First-principles data

| compound | space group | system | expt. | method | remark | result |
|---|---|---|---|---|---|---|
| cubic Al3GaAs4 (aluminum gallium arsenide) | P-43m | - | Ga0.25Al0.75As (alloy, F-43m): band gap 2.0 eV (300 K, indirect, Schottky barrier photoresponse) | HSE06@PBE | - | calculated band gap E_g 1.82 eV |
| tetragonal NaLiSc2Te4 (sodium lithium scandium telluride) | P4/mmm | neutral Li-site vacancy, supercell size: 32 atoms | - | DFT (PBE) | doubtful | density of states within about 0.4 eV of the Fermi energy 0.312 states/eV per atom |
| tetragonal TiBrCl | P4/nmm | neutral Ti-site vacancy, supercell size: 24 atoms, reference: pure elements | - | MACE-MPA-0 (machine-learned potential) | - | energy of formation -1.49 eV |
| HfTaC2 | P4/mmm | (110) surface, 6.8 Å film | - | DFT (PBEsol) | - | avg. NN distance r_NN 2.202 Å; distance between the top and bottom atomic planes of the slab 4.584 Å; smallest interatomic separation 2.088 Å |
| 1T-Li2MnO2 | - | (0001) surface, 5.2 Å thin film | - | PW91 | - | electron affinity (EA) 0.90 eV |
| GeAsSe | - | 2D form | - | HSE06@PBE | - | electron affinity (EA) 3.48 eV |
| rhombohedral SrAg4As2 (strontium silver arsenide) | R-3m | - | - | DFT (PBE) | - | atomic volume 21.4 Å3/atom |
| intermetallic MgBi | - | (11-20) surface slab, t ≈ 9 Å, outermost Mg atoms replaced with Zn | - | DFT (PBE) | - | work function Φ 3.94 eV |
| molybdenum disulphide | - | neutral antisite Mo on the S sublattice in a sheet, supercell size: 36 atoms | - | r2SCAN meta-GGA | - | net μ_spin per cell 2 μB; maximum atom-resolved spin moment 2.015 μB |
| tetragonal ScGaAlN3 (scandium gallium aluminum nitride) | I4mm | Sn on the Al site, -2% biaxial strain in the (001) plane, 1/5 doping | - | DFT (PBEsol) | - | ΔE_sub 4.22 eV |
| Mg3H2Cl4 | I4/mmm | (100) surface, 10.9 Å film | - | DFT (PBEsol) | - | ionization potential 7.38 eV |
| TaTe4 | P4/mcc | - | - | PET-MAD-S 1.6 (machine-learned potential) | - | E_form -0.29 eV per atom |